First-principles data

| Crystal | System | Functional | Remark | Result |
|---|---|---|---|---|
| H3O⁺-mediated Si–N hydrolysis in the SiN_x cluster model SiF3-NHSiF3 in aqueous acid | 1 M etchant, 3 more waters treated explicitly, associative channel | ωB97M-V/SMD//B3LYP-D4 | this method missed its lab check; probably too high, as the hydronium must stay beside the bond | E_elec(RC) rel. to isolated reactants -25.0 kJ/mol; electronic energy of TS1 (Si–O bond formation) relative to the isolated reactants -28.7 kJ/mol; electronic energy of the first intermediate (adduct) relative to the separated reactants -43.5 kJ/mol; electronic energy ΔE of the second TS (transfer of H) measured from the separated reactants -23.7 kJ/mol; electronic energy of the second intermediate (adduct) relative to the isolated reactants -40.6 kJ/mol; electronic energy of the hydrogen-transfer transition state (TS3) referenced to the infinitely separated reactants -18.2 kJ/mol |
| breaking of the In-N bond in a cluster model of InN, InCl2(H2O)-NHIn(OH)2(H2O), on reaction with HCl in the aqueous phase | 3 more waters included explicitly, 1 mol dm⁻³ etchant with its components already associated, metal first takes up the new ligand | ωB97M-V/SMD//B3LYP-D4 | this method missed its lab check; includes the metal's uptake of water; the metal may hold too few waters; forms with a further bridge, which can be much lower, were left out | E_elec(RC) rel. to isolated reactants -151.0 kJ/mol; electronic energy of TS1 (In–Cl bond formation) relative to the isolated reactants -135.2 kJ/mol; Eel(intermediate) − Eel(separated reactants) with the bond intact and a new non-H2O ligand on the metal -158.1 kJ/mol; TS2 electronic energy referenced to the free reactants (In-N bond-breaking step involving 2 H transfers) -88.9 kJ/mol; electronic energy change from the isolated reactants to the product complex -170.7 kJ/mol |
| Zr–O bond cleavage in the zirconium silicate cluster model Zr(OSiH3)2(OH)–OSiH3 by HF with H3O⁺ in aqueous solution | 3 more waters included explicitly, 1 mol dm⁻³ etchant with its components already associated, metal first takes up the new ligand | ωB97M-V/SMD//B3LYP-D4 | this method missed its lab check; includes the metal's uptake of water; the metal may hold too few waters; forms with a further bridge, which can be much lower, were left out | E_elec(RC) rel. to isolated reactants -144.9 kJ/mol; electronic energy of TS1 (Zr–F bond formation) relative to the isolated reactants -119.5 kJ/mol; electronic energy of intermediate I1 (bond retained, non-aqua ligand newly attached to the metal) measured from the separated-reactant limit -124.4 kJ/mol; electronic energy of the transition state involving 2 hydrogen transfers (TS2) referenced to the infinitely separated reactants -125.5 kJ/mol; electronic energy ΔE of intermediate 2 measured from the isolated reactants, with the bond retained and a new non-aqua ligand on the metal -173.3 kJ/mol; electronic energy of INT3 with respect to the isolated reactants, target bond still intact and a new group other than water coordinated to the metal -174.4 kJ/mol |
| the aqueous cleavage of the Si-O bond of Si(OSiH3)3-OH (a cluster model of SiO2) by water (helped by H2SO4) | 3 further explicit waters, etchant at 1 mol/L, its parts already together, associative path | ωB97M-V/SMD//B3LYP-D4 | this method missed its lab check | E_elec(RC) rel. to isolated reactants -42.4 kJ/mol; electronic energy of TS1 (Si–O bond formation and H transfer) relative to the separated reactants 10.0 kJ/mol; electronic energy of the intermediate adduct with respect to the isolated reactants -1.6 kJ/mol; relative electronic energy of transition state 2 (Si-O scission and H transfer, separated reactants as zero) 7.5 kJ/mol; electronic energy change from the isolated reactants to the product complex -42.2 kJ/mol |
| the aqueous oxidation of the Si-Si bond of SiF3-Si(SiH3)2GeH3 (a cluster model of SiGe) by HO2⁻ | 3 further explicit waters, etchant at 1 mol/L, multistep oxidation | ωB97M-V/SMD//B3LYP-D4 | this method missed its lab check | E_elec(RC) rel. to isolated reactants -35.8 kJ/mol; electronic energy of the intermediate adduct with respect to the isolated reactants -126.2 kJ/mol; ΔE(TS2) relative to separated reactants, Si-O formation with Si-Si and O-O cleavage and H transfer -82.5 kJ/mol; electronic energy change from the isolated reactants to the product complex -651.9 kJ/mol |
| the aqueous cleavage of the Si-N bond of Si(NH2)2(OH)-NHSiH3 (a cluster model of silicon nitride) by H3PO4 | 2 further explicit waters, etchant at 1 mol/L, associative path | ωB97M-V/SMD//B3LYP-D4 | this method missed its lab check | E_elec(RC) rel. to isolated reactants -84.3 kJ/mol; electronic energy of TS1 (Si–O bond formation and H transfer) relative to the separated reactants -71.8 kJ/mol; electronic energy of the first intermediate (adduct) relative to the separated reactants -148.6 kJ/mol; electronic energy change from the separated reactants to the second transition state, in which a new Si–O bond is formed -109.0 kJ/mol; electronic energy of the second intermediate (adduct) relative to the isolated reactants -124.6 kJ/mol; E(TS3) − E(separated reactants) for the step with 2 H transfers -92.8 kJ/mol |
| neutral Si–N hydrolysis of Si(NH2)3-NH2 (Si3N4 cluster model) in water | no further explicit solvent waters, etchant at 1 M, associative pathway | ωB97M-V/SMD//B3LYP-D4 | this method missed its lab check | E_elec(RC) rel. to isolated reactants -21.7 kJ/mol; electronic energy of TS1 (Si–O bond formation and H transfer) relative to the separated reactants 63.9 kJ/mol; electronic energy of the intermediate adduct with respect to the isolated reactants -41.4 kJ/mol; electronic energy of TS2 (Si-N bond cleavage) relative to the separated reactants -29.5 kJ/mol; electronic energy change from the isolated reactants to the product complex -68.6 kJ/mol |
| the aqueous cleavage of the Ge-Si bond of Ge(OH)2-Si on an edge of a ten-atom cage cut from silicon and capped with H, as on a (100) face, with Si elsewhere (a cluster model of SiGe) by water | 3 further explicit waters, in pure water, direct path with no adduct | ωB97M-V/SMD//B3LYP-D4 | this method missed its lab check | E_elec(RC) rel. to isolated reactants -46.4 kJ/mol; electronic energy of the post-cleavage intermediate (new group on the central atom) minus the sum of the electronic energies of the isolated reactants 74.3 kJ/mol; electronic energy ΔE of the second TS (transfer of H) measured from the separated reactants 90.8 kJ/mol; electronic energy change from the isolated reactants to the product complex -33.9 kJ/mol |